Simulation summary

Within r²SCAN+D3(BJ)-ATM, a neutral In vacancy defect (Vac_In) (next to 1 Ga and 3 S) in InGaSSe in P3m1 (32-atom host supercell, chemical potentials taken from the elemental phases) (remark: doubtful) is found to have an energy of formation of 3.77 eV. Within r²SCAN, a sheet of GeCrTe3 is found to have a length of lattice vector a of 6.890 Å and a separation of the outermost nuclei along the surface normal of 3.463 Å. Within PBE+D3(BJ), an atomically thin sheet of GaAlO3 in R3m (2-layer stack) (remark: doubtful) is found to have a work function Φ of 4.14 eV. Within GGA-PBE, an ordered Hf0.5Ti0.5C(110) slab in P4/mmm (slab thickness = 8.9 Å) is found to have a computed electronic band gap of 0.00 eV. Within rev-vdW-DF2, a sheet of WO2F2 in Pmc21 (1 layer) is found to have an electron affinity (EA) of 6.91 eV. Within revPBE, a (111)-cut slab of Ni3Fe (thickness ≈ 10 Å, Pd substituted for the outermost Ni) is found to have a computed electronic band gap of 0.00 eV. Within MACE-MPA-0 (machine-learned potential), Zn substituting for Ga (next to 3 As and 1 P) in In6Ga2PAs7 in Pm (1 in 4) is found to have an energy of substitution of 0.19 eV. The (100) surface of TaNO in C2/m (6.2 Å film) was studied in GGA-PBEsol, where its E_surf equals 0.79 J/m2. An atomically thin sheet of GeSSe in P3m1 (4-layer stack) was studied in r²SCAN (remark: doubtful), where its work function Φ equals 5.50 eV. Within GGA-PBE, a RuNiSi2(110) slab in P4/mmm (slab thickness = 4.1 Å) is found to have a work function Φ of 4.94 eV. Within PET-OMAD-S (machine-learned potential), a CdZnSeTe(11-20) slab in R3m (slab thickness = 15.3 Å) is found to have an E_surf of 0.32 J/m2. Within r²SCAN, a (110)-cut slab of Li (lithium) (thickness ≈ 11 Å, Sc substituted for the outermost Li) is found to have a work function Φ of 3.21 eV. The (110) surface of orthorhombic tridymite (SiO2) in C2221 (8.8 Å film) was studied in GGA-PBE, where its average distance from each atom to its closest neighbor equals 1.614 Å, its film thickness measured between the outermost atomic centers equals 6.580 Å and its closest atom–atom distance equals 1.548 Å. Within GGA-PBE, MgCd2ZnCo2O6 in Cm is found to have a density of 5.388 g/cm3, an average distance from each atom to its closest neighbor of 2.010 Å, a length of lattice vector a of 12.29 Å, a unit cell dimension b of 3.365 Å, a cell parameter along the c axis of 8.133 Å and a ∠(a, c) of the conventional cell of 104.4 °. Within PBE0@PBE, a monoclinic gallium oxide(100) slab (slab thickness = 12.1 Å) is found to have a computed lowest direct bandgap of 4.407 eV. Experiment gives bulk Ga2O3 (β, C2/m) a smallest direct gap of 4.9 eV (ARPES). Within GGA-PBEsol, an atomically thin sheet of WMo2S6 in Cm (layer number N = 1) is found to have a computed lowest direct bandgap of 1.728 eV.